Calculated properties

crystal, symmetry, method, N(E) within ~0.2 eV of E_F [states/eV per atom]
monoclinic Sr2PdAg, P21/m, TASK, 0.403